Calculated properties

r²SCAN + T-matrix and Boltzmann transport predicts that a Li-for-C substitution (Li_C) in 4H-silicon carbide (space group P63mc, hexagonal) (4H polytype, C k site, charge state -1, off-site Li resembling an interstitial-vacancy pair, free-carrier scattering neglected, defect concentration 1×10²⁰ cm⁻³, directionally averaged) (remark: this method missed its lab check on dopants that give free carriers; the defect's scattering is probably a little low) has a lattice thermal conductivity at 200 K of 353 W/(m K), a lattice thermal conductivity at 400 K of 143 W/(m K) and a lattice thermal conductivity at 600 K of 95.7 W/(m K). HSE06 (partly with r²SCAN force constants) + T-matrix and Boltzmann transport gives Mg on Zn's site in ZnInGaO4 (space group R3m) (ordered model, neutral, 1e20 defects/cm³, averaged over directions) (remark: the same calculation in r2SCAN missed its lab check; the real, disordered material conducts heat much less well) a lattice thermal conductivity at 200 K of 41.2 W/(m K), a lattice thermal conductivity at 400 K of 17.0 W/(m K) and a lattice thermal conductivity at 600 K of 10.8 W/(m K). HSE06 (partly with r²SCAN force constants) + T-matrix and Boltzmann transport predicts that a Cl-for-N substitution (Cl_N) in c-boron nitride (1 × 10²⁰ cm⁻³ defects in the +1 charge state, 1 unpaired electron each, excluding scattering by free carriers) (remark: the same calculation in r2SCAN missed its lab check on dopants that give free carriers; the defect's scattering is probably a little low; leaves out scattering by the defect's spin or reorientation) has a lattice thermal conductivity at 200 K of 879 W/(m K), a lattice thermal conductivity at 400 K of 339 W/(m K) and a lattice thermal conductivity at 600 K of 270 W/(m K). r²SCAN + T-matrix and Boltzmann transport predicts that a Gd-for-Al substitution (Gd_Al) in α-alumina (neutral defects, 1 × 10²⁰ cm⁻³, directionally averaged) (remark: this method missed its lab check; may not be converged in the phonon mesh) has a lattice thermal conductivity at 200 K of 37.5 W/(m K), a lattice thermal conductivity at 400 K of 19.5 W/(m K) and a lattice thermal conductivity at 600 K of 13.8 W/(m K).